DFT results

- SrY$_{2}$Se$_{4}$ in Cmcm: r2SCAN+rVV10 electrons per atom (filled shells, Y 4d) 1.8, electrons per atom (filled shells, Se 4p) 4.9, band centre from the valence band top (filled shells, Se 4p) -1.91 eV
- AgTe$_{3}$ in I4/mmm: r2SCAN+rVV10 energy of formation 0.01 eV/atom